Calculated properties

BaLaCd2Zn2 (P-3m1) by mBEEF → DOS within ~0.2 eV of EF 0.882 states/eV per atom
V3B2 (P4/mbm) by SOGGA → DOS within ~0.2 eV of EF 0.364 states/eV per atom